r2SCAN+U+rVV10 gives CsLiFe2I8 (P-3) a largest magnetic moment from the spin density integrated over an atomic sphere of 3.82 μB.

r2SCAN+U gives Sr2MgNpO6 (P21/c) a largest magnetic moment from the spin density integrated over an atomic sphere of 1.04 μB, an average spin splitting in the highest 1 eV of occupied states of 0.013 eV, a splitting between spin-up and spin-down bands averaged over the bottom 1 eV of empty states of 0.004 eV and a stabilization energy of the best altermagnetic state over the best competing magnetic state of -0.1 meV per magnetic atom.

r2SCAN meta-GGA gives 4H-BaRuO3 a largest magnetic moment from the spin density integrated over an atomic sphere of 0.94 μB, an average spin splitting in the highest 1 eV of occupied states of 0.019 eV, a splitting between spin-up and spin-down bands averaged over the bottom 1 eV of empty states of 0.003 eV, a maximal spin polarization P of the charge current of 0.0 % and a stabilization energy of the best altermagnetic state over the best competing magnetic state of 9.2 meV per magnetic atom.

r2SCAN meta-GGA predicts that Zr4CoNiBi2 (Pm) has a largest magnetic moment from the spin density integrated over an atomic sphere of 1.25 μB.

r2SCAN+U gives K2PuBr6 (C2/m) a largest magnetic moment from the spin density integrated over an atomic sphere of 4.03 μB.

r2SCAN meta-GGA gives Mn3Ga2Al2 (C2/m) a largest magnetic moment from the spin density integrated over an atomic sphere of 3.25 μB.

r2SCAN+U+rVV10 gives KPbCuBr5 (C2/c) a largest magnetic moment from the spin density integrated over an atomic sphere of 0.46 μB.

r2SCAN meta-GGA gives Cr2Ru2N (R-3m) a largest magnetic moment from the spin density integrated over an atomic sphere of 1.51 μB.

r2SCAN meta-GGA predicts that CaPtIrO6 (P-31c) has a largest magnetic moment from the spin density integrated over an atomic sphere of 1.01 μB.

r2SCAN+U predicts that RbCoO2 (I-42d) has a largest magnetic moment from the spin density integrated over an atomic sphere of 2.73 μB, an average spin splitting in the highest 1 eV of occupied states of 0.013 eV, a splitting between spin-up and spin-down bands averaged over the bottom 1 eV of empty states of 0.003 eV and a stabilization energy of the best altermagnetic state over the best competing magnetic state of 55 meV per magnetic atom.

r2SCAN+U gives LuWO4 (P2/c) a largest magnetic moment from the spin density integrated over an atomic sphere of 0.40 μB.

r2SCAN meta-GGA predicts that CoTi6N3 (P21/m) has a largest magnetic moment from the spin density integrated over an atomic sphere of 0.96 μB.